Computed values

Compound  Case  Theory  Remark  Net spin on the atom (in its Voronoi cell) [electrons]
diamond cubic silicon  complex of a substitutional Au atom and a F interstitial (Au_Si–F_i), charge -1, spin 1/2, about Cs symmetry, nucleus: Si with 4 Si at 2.35 to 2.36 Å, 3.79 Å from the atom with the most spin  PBEsol on HSE06 geometries  a mean over unlike nuclei or directions; sensitive to the k-mesh  0.031